{"compound": "monoclinic HfO2(001) bearing 7.6 bridging OH per nm² (hydroxylated)", "system": "reaction O-H* + O-SiH2(NEt2)* → (O)2SiH2* + HNEt2 (later ligand exchange; following O-H* + SiH2(NEt2)2 → O-SiH2(NEt2)* + HNEt2; the grafted Si is bonded to one O of the surface), computational cell spanning 1.06 nm^2", "method": "HSE06-D3(BJ)//r²SCAN+rVV10", "calculated HOMO–LUMO gap of the thin slab before reaction (including surface states) [eV]": 4.78, "E_HOMO − E_vac of the slab before the reaction step [eV]": -6.33, "energy of the slab's lowest unoccupied state relative to the vacuum level before reaction [eV]": -1.55, "calculated energy gap of the reacted thin slab including surface states once any gaseous product has left [eV]": 5.43, "slab HOMO energy vs. vacuum after reaction (any gas-phase product removed) [eV]": -7.45, "lowest unoccupied orbital energy of the slab on the vacuum scale after the step, once any gaseous product has left [eV]": -2.02}
{"compound": "clean Rh(111)", "system": "ordered monolayer of the phosphonic acid C10H6F17O3P (R-PO(OH)2 → RPO3* + H2, R = 1H,1H,2H,2H-perfluorodecyl)", "method": "optB88-vdW on rev-vdW-DF2 geometries", "remark": "this kind of calculation missed its lab check", "most favourable monolayer density in terms of energy per molecule (of 2.3, 2.68 and 3.22) [molecules/nm²]": 3.22}
{"compound": "pristine am-Al2O3 surface", "system": "C atom (bonded to 2 H, O and C) of intact adsorbed EtOH, surface coverage 0.90 nm⁻²", "method": "PBEsol ΔSCF on r²SCAN+rVV10 geometries", "remark": "not checked against measurements; one small patch, and a learned potential made the glass; at best metastable, as a reacted form is lower", "C 1s XPS binding-energy shift from gaseous ethanol C bonded to 2 H, O and C [eV]": 0.80}
{"compound": "O-transfer channel of the gas-phase Ir(CH2CHCH2)(CO)2 + N2O reaction leading to IrO(CH2CHCH2)(CO)2 + N2", "method": "CCSD(T)//ωB97X-D3(BJ)", "remark": "the same calculation in ωB97M-V missed its lab check on activation energies; a far lower saddle may exist; its basis overbinds saddles with such heavy atoms, so the barrier is probably too low", "singlet TS enthalpy at 298 K with respect to the isolated reactants (step 1 of 2) [kJ/mol]": 161.1}
{"compound": "HCOOH* → HCO* + OH* on N(CH3)2/Mo(110) (N(CH3)2 precoverage = 2.7 nm⁻²)", "system": "periodic surface cell of 1.12 square nanometres", "method": "harmonic transition-state theory on RPBE//rev-vdW-DF2", "log10(k1/s⁻¹), forward step, T = 200 °C": 11.9, "log10(k1/s⁻¹), forward step, T = 300 °C": 12.1, "log10(k1/s⁻¹), forward step, T = 400 °C": 12.3, "log10(k_rev/s⁻¹) at 300 °C, per site at unit coverages": -2.3}
{"compound": "neutral complex [Ba(H2SiO4)(H2O)8] in water", "system": "capped square antiprismatic, singlet, ligand bound by 1 O, protonated at O ×2; ligand, in any protonation state: silicate", "method": "B3LYP-D4/C-PCM with 12 explicit outer waters", "Ba–O(ligand) distance (mean) [angstrom]": 2.796, "Ba–water bond distance (avg.) [angstrom]": 2.913, "number of hydrogen bonds donated to outer-sphere water molecules": 12, "number of hydrogen bonds donated to the solute by outer-shell water molecules": 10}
{"compound": "magnesium-doped monoclinic ZrO2, S.G. P21/c, 3.12% cation-site doping, O-site vacancies 1.56% compensating and 3.12% uncompensated", "system": "stress-free, Zr31MgO61 SQS supercell, one configuration", "method": "r²SCAN+rVV10", "remark": "not checked against measurements", "bulk modulus (Voigt–Reuss–Hill average) [GPa]": 187, "VRH shear modulus [GPa]": 86}
{"compound": "splitting of Ni(PF3)3* into Ni(PF3)2* and PF3* on the (010) face of NiSi terminated by nickel and silicon (b the shortest axis, c the longest)", "method": "rev-vdW-DF2", "Ni-P bond length in the transition state (breaking bond) [angstrom]": 2.52, "abs(ν_imag) at the TS, rigid slab [cm^-1]": 52, "transition-state net Bader charge of the adsorbate [e]": -0.56, "ZPE correction to the forward barrier [eV]": -0.04}
{"compound": "Ir (iridium)", "space_group": "Fm-3m", "system": "decohesion at a (111) layer of palladium atoms substituting for iridium, Γ_Pd = 3.91 nm⁻² (1 per 4 primitive 2D cells), cell charge q = 0, cut between atomic planes spaced by 2.22 Å, post-cleavage state with Pd on the geometry-optimized surface", "method": "r2SCAN", "QTAIM atomic charge q(Pd) [e]": 0.03, "minimum Pd-Ir distance [angstrom]": 2.723, "height of palladium relative to the outermost substrate atom [angstrom]": 0.16}
{"compound": "α-cristobalite SiO2(101) with 4.9 single silanols per nm²", "system": "C atom (in a molecule with no bond to the surface; bonded to 3 H and C; one of 2 alike) of intact adsorbed HNEt2, coverage 0.61 per nm²", "method": "PBEsol ΔSCF on r²SCAN+rVV10 geometries", "remark": "not checked against measurements; at best metastable, as a reacted form is lower", "core-level C 1s binding-energy shift (relative to C bonded to 3 H and C in gaseous HNEt2) [eV]": -0.09}
{"compound": "cubic yttrium(III) oxide", "system": "Ca(Y)–H(i) pair, charge q = 0, host site Y (CN 6, d(Y–O) = 2.28 Å)", "method": "r2SCAN", "remark": "such values missed their lab check, which had only other elements", "Y 3d EB(defective) − EB(pristine) in the initial-state picture for an atom 2.9 Å from the defect centre [eV]": 0.08, "Y 3d EB(defective) − EB(pristine) in the initial-state picture for an atom 3.1 Å from the defect centre [eV]": -0.13, "Y 3d EB(defective) − EB(pristine) in the initial-state picture for an atom 3.2 Å from the defect centre [eV]": 0.08, "initial-state Y 3d ΔBE referenced to the defect-free host (1 atom, distance to defect center 3.4 Å, algebraic minimum over 2 nonequivalent sites at that distance) [eV]": -0.03, "initial-state ΔEB(Y 3d) w.r.t. perfect crystal (one atom at r = 3.4 Å from defect center, higher-valued of 2 site types at this r) [eV]": 0.23, "Y 3d EB(defective) − EB(pristine) in the initial-state picture for an atom 4.1 Å from the defect centre [eV]": -0.12}
{"compound": "wurtzite Al0.75Sc0.25N alloyed with Mg and Si at 2.08% and 2.08% of the cation sites, respectively", "system": "fully relaxed, one Al34Sc12SiMgN48 SQS, lowest unconstrained polarization switching pathway found for 48 f.u.", "method": "r2SCAN", "remark": "not checked against measurements", "activation barrier for ferroelectric switching [meV per formula unit]": 72.6}
{"compound": "lone Ag adatom on F/Si(111) with every first-layer Si atom bearing one F", "method": "HSE06+D3(BJ)//r²SCAN+rVV10", "remark": "the same calculation in r2SCAN+rVV10 missed its lab check on metal adatoms; an idealized termination", "energy change on adsorbing an isolated atom on the surface (negative if bound) [eV]": -0.524}
{"compound": "V_Ga-H complex near the interface of Al2SiO5 on GaN(0001)", "system": "interface 1 (Al2SiO5 on Ga-polar GaN(0001)), 3.5 Å into the GaN", "method": "r2SCAN", "remark": "one site in one model; not checked against measurements", "H trapping energy relative to the H interstitial 5.1 Å into GaN (positive = bound), EF = EC of GaN [eV]": 4.10}
{"compound": "β-Ga2O3", "space_group": "C2/m", "system": "Sr on Ga's site, charge 0, spin 1/2, on the Ga site with 6 O at a mean 2.00 Å, about C1 symmetry", "method": "HSE06", "remark": "a lower, rearranged state exists", "total spin-up minus spin-down population of the Ga atoms [electrons]": -0.02, "total spin-up minus spin-down population of the O atoms [electrons]": 1.01, "total spin-up minus spin-down population of the Sr atoms [electrons]": 0.01}
{"compound": "H loss from HCO* to give CO* and H* on the Si-terminated (210) facet of HfSi (axis convention b < c < a)", "method": "RPBE//rev-vdW-DF2", "intrinsic activation energy of the surface step, from the adsorbed reactant [eV]": 0.64}
{"compound": "amorphous-phase CaMgSi2O6", "system": "reaction Ca-O + H2 → Ca-H + H-O of one molecule with one Ca-O bond, site-averaged over 3 representative bonds", "method": "rev-vdW-DF2 on r²SCAN+rVV10 geometries", "remark": "barely checked against measurements; a learned potential made the glass; probably about 0.2 eV too low, to judge by coupled cluster on molecules; the search is unsure in glasses with a metal; many such bonds gave no path; at some sites the attacked bond doesn't fully break; at some sites it includes a lasting rearrangement of the glass", "transition-state energy relative to the gas-phase molecule and pristine glass [eV]": 2.43}
{"compound": "Ru(0001) slab with an ordered (2×2) overlayer of O adatoms in threefold hcp positions (¼ monolayer)", "system": "N atom (bonded to 2 H and C, and to Ru of the surface) of intact adsorbed MeNH2, surface coverage 0.99 nm⁻²", "method": "r²SCAN ΔSCF on r²SCAN+rVV10 geometries", "remark": "its lab check passed, but had no case like this", "N 1s binding energy (referenced to the Fermi level, calibrated to one measured line) [eV]": 399.76}
{"compound": "luzonite Ga3AlAs4", "space_group": "P-43m", "system": "Au on Al's site, an ordered alloy", "method": "r2SCAN", "QTAIM charge of the Au atom with the defect in the -1 charge state [e]": -0.27, "QTAIM charge of the Au atom with the defect in the -2 charge state [e]": -0.33}
{"compound": "V_Si near the Si4O5N2/Si(001) interface", "system": "Si side of interface 1, 3.4 Å in, site bound to 4 Si", "method": "HISS", "remark": "one site in one model; a nearby site is lower; a lower state of another sort isn't counted; not converged with the cell's size; a broken-symmetry spin state; the same calculation in HSE06 missed its lab check", "effective U for charge state -1 [eV]": 0.42}
{"compound": "otherwise H-passivated Ge(110) surface", "system": "reaction In(CH3)3(g) → In(CH3)2* + CH3* (dissociative adsorption) at two bonded surface atoms (bare Ge and bare Ge), 1.36 nm² simulation cell", "method": "HSE06-D3(BJ)//r²SCAN+rVV10", "remark": "r2SCAN+rVV10 missed its lab check on barriers", "activation energy from the adsorbed state [eV]": 0.10, "ETS − E(separated reactants) [eV]": -0.72, "activation energy for the back reaction [eV]": 1.96, "overall reaction barrier, maximum energy rise from any state to a subsequent state [eV]": 0.10}
{"compound": "Au self-diffusion along the Σ5 (001) twist grain boundary in fcc Au", "method": "PBEsol", "remark": "the same calculation in r2SCAN missed its lab check", "vacancy formation energy of Au [eV]": 0.51}
{"compound": "beta-carborundum", "system": "Ti(i), net charge +4 e", "method": "HSE06 (partly with r²SCAN force constants) + T-matrix", "remark": "not checked against measurements; the defect's scattering is probably a little low; a charged defect's resonance can depend on the cell's size; from a small supercell, whose images affect the defect strongly", "first (lowest) phonon-scattering resonance frequency, from phase shifts, whether sharp or broad [THz]": 7.8}
{"compound": "TaB2 (tantalum diboride)", "space_group": "P6/mmm", "system": "Ru(B)", "method": "RPBE on r²SCAN geometries", "remark": "not checked against measurements", "defect formation energy of dissolved Ru, chemical potentials fixed by bulk Ru and bulk B [eV]": 2.03}